orthorhombic barium tin oxide Ba3SnO4 (Pmn21), (310) slab by DFT (r2SCAN) => surface energy σ 0.44 J m-2
Ni3PdGe4 (P21/m), (210) surface, no spin by DFT (r2SCAN) => surface energy σ 1.34 J m-2
orthorhombic lanthanum silver silicide LaAgSi2 (Cmcm), (131) slab by DFT (r2SCAN) => surface energy σ 1.00 J m-2
Sc6Ni2Ge (Immm), (211) surface, no spin by DFT (r2SCAN) => surface energy σ 1.39 J m-2
orthorhombic intermetallic ZrRhZn (Cmcm), (011) slab by DFT (r2SCAN) => surface energy σ 1.72 J m-2
cubic intermetallic La3Ag3Bi4 (I-43d), (110) slab by DFT (r2SCAN) => surface energy σ 0.84 J m-2
cubic strontium niobium oxide Sr3Nb4O12 (Im-3), (301) slab by DFT (r2SCAN) => surface energy σ 1.35 J m-2
chalcopyrite CdGeP2 (I-42d), (102) surface by DFT (r2SCAN) => surface energy σ 0.74 J m-2
cubic intermetallic CrGa4 (Im-3m), (310) slab, spin polarization neglected by DFT (r2SCAN) => surface energy σ 1.73 J m-2
V4AlC3 MAX phase, (10-11) slab by DFT (r2SCAN) => surface energy σ 2.39 J m-2
orthorhombic lithium gallium oxide LiGaO2 (Pna21), (010) slab by DFT (r2SCAN) => surface energy σ 1.41 J m-2
orthorhombic intermetallic HfRhGa (Pnma), (100) slab by DFT (r2SCAN) => surface energy σ 1.90 J m-2
TlSe-type In0.5Ga0.5Te, (310) slab by RPBE => surface energy σ 0.06 J m-2
Sr5Bi3O12 (P-1), (110) surface by DFT (r2SCAN) => surface energy σ 0.90 J m-2
η-carbide-type Ti3Zn3O, (100) slab by r2SCAN+rVV10 => surface energy σ 2.26 J m-2
tetragonal intermetallic Ba2Cd (I4/mmm), (001) slab by r2SCAN+rVV10 => surface energy σ 0.33 J m-2
tetragonal hafnium vanadium germanide HfVGe (I4/mmm), (001) slab by DFT (r2SCAN) => surface energy σ 2.03 J m-2
cubic intermetallic TiFeCoAl (F-43m), (311) slab, spin polarization neglected by DFT (r2SCAN) (remark: may be polar) => surface energy σ 3.40 J m-2
tetragonal intermetallic ZrVSn (I4/mmm), (112) slab by DFT (r2SCAN) => surface energy σ 1.48 J m-2
orthorhombic niobium cadmium boride Nb15CdB16 (Cmm2), (241) slab by DFT (r2SCAN) => surface energy σ 2.89 J m-2
Y3Ni2Ge3 (Cmcm), (041) surface, no spin by DFT (r2SCAN) => surface energy σ 1.19 J m-2
cubic yttrium nickel antimonide YNiSb (F-43m), (100) slab, spin polarization neglected by r2SCAN+rVV10 (remark: may be polar) => surface energy σ 1.52 J m-2
cubic intermetallic Gd2Os (Fm-3m), (110) slab by r2SCAN+rVV10 => surface energy σ 1.37 J m-2
monoclinic Y6As5Se (C2/m), (10-1) slab by DFT (r2SCAN) => surface energy σ 0.73 J m-2